Calculated properties

Within r2SCAN, orthorhombic Al2 Ru1 Th1 (Cmcm) is found to have a volume of 19.6 Å³/atom.
orthorhombic Al4 Ni1 Rh1 (Pmn2$_{1}$) was studied in r2SCAN, where its volume equals 13.7 Å³/atom.
Within HSE06, Hg4CdO5 (C2) is found to have a calculated least direct gap of 2.26 eV.
Within r²SCAN+U, monoclinic Fe1 O8 Ta1 V2 (Cm) is found to have a net magnetic moment of 0.00 μB/atom.
Within PBE, Na2CaPbO4 (P2/c) is found to have a formation energy of -1.71 eV/atom.
Within r2SCAN, monoclinic C3 La2 N12 Na2 (C2/m) is found to have a density of 3.09 g/cm³, an energy above competing phases of 49 meV/atom and a cohesive energy of 5.33 eV/atom.
Within r2SCAN, monoclinic Fe1 O3 Sb1 (P2/c) is found to have a formation energy of -1.49 eV/atom.
Within r²SCAN+rVV10, UO3 (P212121) is found to have a density of 8.99 g/cm³, an energy above competing phases of -85 meV/atom and a cohesive energy of 6.88 eV/atom. In experiments on UO3 (P212121), the density is 8.85 g/cm³ (η, X-ray).
Ag2PdBr6 (P-31m) was studied in r²SCAN+rVV10, where its formation energy equals -0.35 eV/atom.
Within r2SCAN, K2NaLiO2 (Ibam) is found to have a net magnetic moment of 0.00 μB/atom.
Within r2SCAN, hexagonal Co1 Ni2 Se3 (P6$_{3}$/mmc) is found to have a formation energy of -0.29 eV/atom.
orthorhombic Cr1 F6 Lu1 (Imma) was studied in r²SCAN+U, where its largest atomic moment equals 2.41 μB, its magnetisation equals 0.00 T and its lead of parallel spins over the best other order equals -5 meV per magnetic atom.
Within PBEsol, monoclinic Ca1 Hf2 N5 Ta1 (Cm) is found to have a volume of 12.9 Å³/atom.
SrMgGe (Pnma) was studied in PBE, where its calculated band gap equals 0.00 eV.
Within r2SCAN, cubic Pb1 Rh1 (Pm-3m) is found to have a net magnetic moment of 0.00 μB/atom.
Within r2SCAN, hexagonal Cd1 Gd1 Zn1 (P6$_{3}$/mmc) is found to have a formation energy of -0.35 eV/atom.